Simulation summary

With DFT-r2SCAN, we obtain for Ca2Au3 (#71) an elastic stiffness C44 of 19.2 GPa, an elastic stiffness C55 of 25.5 GPa and an elastic stiffness C66 of 40.0 GPa. Calculations on AgSnP14 (#62) with DFT-r2SCAN yield a 4d-projected electron count per Ag site in the occupied bands of 9.8, a normalized first moment of the occupied Ag 4d projected density of states about EF of -4.26 eV, a 5s-projected electron count per Sn site in the occupied bands of 1.7, a normalized first moment of the occupied Sn 5s projected density of states about EF of -5.86 eV, a 5p-projected electron count per Sn site in the occupied bands of 2.0 and a normalized first moment of the occupied Sn 5p projected density of states about EF of -2.89 eV. With r2SCAN+rVV10, we obtain for BaY2Se4 (#63) a mean Ba Bader volume of 26.8 Å^3, a mean Y Bader volume of 15.3 Å^3 and a mean Se Bader volume of 36.1 Å^3. With DFT-r2SCAN, we obtain for Ba2AcSbO6 (#148) a barium electric field gradient (Vzz) of 5.61 ×10²¹ V/m², an asymmetry parameter η of the Ba EFG tensor of 0.00, a Ba quadrupolar coupling constant CQ (absolute value) of 32.0 MHz, a highest NQR transition frequency for Ba of 16.0 MHz, an actinium electric field gradient (Vzz) of 15.8 ×10²¹ V/m² and an asymmetry parameter η of the Ac EFG tensor of 0.00. Calculations on SrRh6Si4 (#187) with DFT-r2SCAN yield an ωp of 3.23 eV, a square root of the mean-square Fermi velocity of 4.37 ×10⁵ m/s, a ρλ of 22.0 ×10⁻¹⁶ Ω m², a lowest plasma frequency ωp of 3.15 eV, a maximum plasma frequency of 3.38 eV and a ρλ product along the best axis of 20.8 ×10⁻¹⁶ Ω m². Calculations on Li3Cr2TiSe6 (C2/m) with DFT-r2SCAN yield a ΔHf of -1.2 eV atom⁻¹. With r2SCAN+rVV10, we obtain for CaMo6Te6 (#174) an ε2 at 3 eV excluding the intraband (Drude) term of 18 and an ε2 at 5 eV excluding the intraband (Drude) term of 13. With DFT-r2SCAN, we obtain for Pa2ScB6C3 (P6/mmm) an unscreened intraband plasma energy of 3.46 eV, an unscreened plasma energy (minimum over polarisation directions) of 3.21 eV, a position of the lowest plasmon resonance of 7.99 eV, an αs (opaque sample) of 50 %, a luminous transmittance of a 10 nm thick film of 31 % and a hyperbolic bandwidth of 0.00 eV. Calculations on Ca2ScF7 (#14) with DFT-r2SCAN yield a DOS effective mass md* of the conduction band of 23 mₑ, an effective density of states in the conduction band at 300 K of 2.7e+21 per cm³, an energy offset of the second conduction band from the first of 0.00 eV, a hole mass of 45 mₑ, a mdh* of 25 mₑ and a VB effective density of states at 300 K of 3.1e+21 per cm³. Calculations on Tl3NbF8 (P63mc) with DFT-r2SCAN yield a mean Tl Bader volume of 27.8 Å^3, a mean Nb Bader volume of 8.5 Å^3 and a mean F Bader volume of 14.4 Å^3. With DFT-r2SCAN, we obtain for Sc3AgIn2 (#123) a TN of 136 K, a mean-field transition temperature TMF of 244 K, a Weiss temperature θW of 241 K and a bandwidth of the spin-wave dispersion of 735 meV. Calculations on K4La3YTe8 (R-3m) with r2SCAN+rVV10 yield a mean K Bader volume of 22.5 Å^3, a mean La Bader volume of 23.7 Å^3, a mean Y Bader volume of 17.0 Å^3 and a mean Te Bader volume of 52.8 Å^3.